InGaAs2O8 (C2, No. 5) by r²SCAN (remark: doubtful: the cell and its end members may not have kept one structure) -> energy of mixing from GaAsO4 and InAsO4 in the C2221 structure 2.984 meV/atom